With vdW-DF, we obtain for the (001) surface of Ir5Rh4 [I4/mmm] (5.7 Å film) (remark: doubtful) an average DOS within approximately ±0.2 eV of the Fermi level of 1.460 states/eV per atom. With r²SCAN+SOC, we obtain for the (010) surface of TiV6Mo5 [Cmmm] (19.4 Å film) an average DOS within approximately ±0.2 eV of the Fermi level of 1.050 states/eV per atom. Calculations on the NiCoFe2 (110) surface [#47] (d_slab = 8.1 Å) with vdW-DF2 yield an average DOS within approximately ±0.2 eV of the Fermi level of 1.048 states/eV per atom, a spin polarisation in the vicinity of the Fermi level of -65.02 % and a maximum site-projected spin moment of 2.792 Bohr magnetons. With r2SCAN meta-GGA, we obtain for the MoV10 (001) surface [#12] (d_slab = 5.6 Å) an average DOS within approximately ±0.2 eV of the Fermi level of 1.304 states/eV per atom. With DFT (PBEsol), we obtain for the Mo2P3As (010) surface [#8] (d_slab = 7.9 Å) an average DOS within approximately ±0.2 eV of the Fermi level of 0.771 states/eV per atom. With DFT-LDA, we obtain for the BiSc3Te2 (110) surface [#139] (d_slab = 11.7 Å) an average DOS within approximately ±0.2 eV of the Fermi level of 0.700 states/eV per atom. Calculations on the InTi8 (001) surface [#139] (d_slab = 3.9 Å) with HSE06 hybrid DFT yield an average DOS within approximately ±0.2 eV of the Fermi level of 0.536 states/eV per atom. Calculations on Co4LaCaP4 [#123] with HSEsol yield an average DOS within approximately ±0.2 eV of the Fermi level of 0.366 states/eV per atom, a spin polarisation in the vicinity of the Fermi level of 4.36 % and a maximum site-projected spin moment of 0.949 Bohr magnetons. With HSE06 hybrid DFT, we obtain for the Ag6Y2Ca (10-10) surface [#191] (d_slab = 14.0 Å) an average DOS within approximately ±0.2 eV of the Fermi level of 0.591 states/eV per atom. Calculations on the V-phase AlSc2Si2 (100) surface (d_slab = 19.6 Å) with DFT (PBEsol) yield an average DOS within approximately ±0.2 eV of the Fermi level of 0.460 states/eV per atom. Calculations on the (10-10) surface of LiZrSe2 [P-3m1] (9.6 Å film) with r²SCAN+SOC yield an average DOS within approximately ±0.2 eV of the Fermi level of 0.321 states/eV per atom. Calculations on the Sn2AgPd (10-10) surface [#164] (d_slab = 10.8 Å) with r2SCAN meta-GGA yield an average DOS within approximately ±0.2 eV of the Fermi level of 0.530 states/eV per atom. With r²SCAN+rVV10, we obtain for the In3Y6O2 (101) surface [#139] (d_slab = 13.7 Å) an average DOS within approximately ±0.2 eV of the Fermi level of 0.588 states/eV per atom. Calculations on the CrB-type niobium monoboride (100) surface (d_slab = 6.6 Å) with r2SCAN meta-GGA yield an average DOS within approximately ±0.2 eV of the Fermi level of 0.640 states/eV per atom. With vdW-DF3-opt2, we obtain for the (100) surface of IrPdGe2 [Pmn21] (10.9 Å film) an average DOS within approximately ±0.2 eV of the Fermi level of 0.371 states/eV per atom. Calculations on a thin film exposing the (11-20) face of PdPtMg4Ge2 (≈9 Å thick, Mg → Zn substitution at the outermost Mg sites) with r2SCAN meta-GGA yield an average DOS within approximately ±0.2 eV of the Fermi level of 0.239 states/eV per atom. Calculations on the (110) surface of Sc4PdIn3 [P4/mmm] (4.6 Å film) with HSE06 hybrid DFT yield an average DOS within approximately ±0.2 eV of the Fermi level of 0.649 states/eV per atom. With r2SCAN meta-GGA, we obtain for the Al2IrRu3Ta2 (110) surface [#99] (d_slab = 8.7 Å) an average DOS within approximately ±0.2 eV of the Fermi level of 0.445 states/eV per atom. Calculations on the CrMo4Ta3 (110) surface [#123] (d_slab = 6.7 Å) with DFT (PBEsol) yield an average DOS within approximately ±0.2 eV of the Fermi level of 1.061 states/eV per atom. Calculations on Zn8Rh [#139] with DFT-LDA yield an average DOS within approximately ±0.2 eV of the Fermi level of 0.261 states/eV per atom. With r2SCAN meta-GGA, we obtain for the Al3Cu2NiY3 (10-10) surface [#189] (d_slab = 18.0 Å) an average DOS within approximately ±0.2 eV of the Fermi level of 0.771 states/eV per atom. Calculations on the GaSc4C2Sb (11-20) surface [#187] (d_slab = 8.3 Å) with DFT (PBEsol) yield an average DOS within approximately ±0.2 eV of the Fermi level of 0.395 states/eV per atom. With r²SCAN+rVV10, we obtain for the Sn2Al2GaRhSc3 (010) surface [#38] (d_slab = 12.0 Å) an average DOS within approximately ±0.2 eV of the Fermi level of 0.447 states/eV per atom. With DFT (PBEsol), we obtain for a thin film exposing the (0001) face of Co9WTa2 (roughly 12 Å in thickness, a {111} face of the cubic parent, outermost cobalt substituted with rhodium) an average DOS within approximately ±0.2 eV of the Fermi level of 0.976 states/eV per atom.